Within GGA-PBEsol, Zr(Hf) in AlCo2Hf (Fm-3m, cubic) (1 out of 8) is found to have a substitution energy of 0.2 eV.
half-Heusler RhSbTi was studied in GGA-PBEsol, where its formation energy equals -0.8 eV per atom.
Within GGA-PBEsol, ordered ScSi0.75Ge0.25 (Cm, monoclinic) is found to have a density of states within about 0.4 eV of the Fermi level of 0.525 states/eV per atom and an energy of mixing from ScSi and ScGe in the Cmcm structure of 4.122 meV/atom.
Within LDA, Mg(Ga) (site 4 of 4) in Al2Ga4PSb5 (P3m1, trigonal) (1 out of 12) (remark: doubtful: it includes the strain energy of another functional's geometry) is found to have a substitution energy of 0.2 eV.
Ti(Nb)^× (site 2 of 2) in C4MoNb2Ti (I-4m2, tetragonal) (vs. pure elements, 32 atoms/cell) was studied in SevenNet-0 (machine-learned potential), where its formation energy equals -1.0 eV.
A neutral Li interstitial in Li2MnF5 (C2/c) (32-atom cell, from the pure elements) was studied in GGA-PBEsol, where its formation energy equals -2.3 eV.
Within SevenNet-0 (machine-learned potential), In2MnSe6Zr2 (C2/m, monoclinic) is found to have a volume of 27 Å³ per atom.
Within mBEEF, the (11-20) surface of VW3CN3 (P3m1) (7.1 Å film) is found to have a density of states within about 0.2 eV of the Fermi level of 0.426 states/eV per atom.
Pb substituting for In in SrAu2In (R-3m) (1 in 8) was studied in r2SCAN-L, where its density of states within about 0.4 eV of the Fermi level equals 0.468 states/eV per atom.
Within r2SCAN+SOC, Cd(Au) (next to 4 Ag, 2 Au and 6 Zn) in Ag2Au5Zn5 (C2/m, monoclinic) (1 out of 15) is found to have a density of states within about 0.4 eV of the Fermi level of 0.265 states/eV per atom.
Within PET-OMAD-S (machine-learned potential), AsB4GaP3Sb (P1, triclinic) is found to have a shear modulus (Hill average) of 91.25 GPa, a Young's modulus (Hill average) of 220.7 GPa, a highest zone-centre vibration of the computed cell of 734.3 cm⁻¹, an energy of mixing from GaB4P4Sb and GaB4As4Sb in the I-4 structure of 1.028 meV/atom, a Poisson's ratio (Hill average) of 0.209 and a Vickers hardness (empirical estimate) of 13.78 GPa.
Within optB88-vdW, the (010) surface of Cu2HfS3 (P2_1/m, monoclinic) (d_slab = 5.5 Å) (remark: doubtful: it includes the strain energy of another functional's geometry) is found to have a surface energy of 0.8 J/m².